* Zr5TiO8 (Cmmm): r²SCAN theoretical VBM–CBM gap 0.0 eV
* Sc6ZnTe2 (P-62m), Hf substituting for Sc (12-fold site), 1 in 18: PBEsol substitutional energy 0.3 eV